Simulation summary

clean (0001)-oriented α-Al2O3 surface, surface O atom (bonded to 3 Al, and to Al of the adsorbate; level with the adsorbate-free surface's top heavy atom; one of 3 alike) beside reacted AlHMe2 (split into CH3Al (on O), H (on Al) and CH3 (on Al)), surface coverage 0.73 nm⁻² by r²SCAN+rVV10 (remark: other products may be lower) -> smallest bond length d(O–Al) 1.88 Å, longest O-Al bond distance 2.05 Å, O(surface)-Al(adsorbate) bond distance 1.86 Å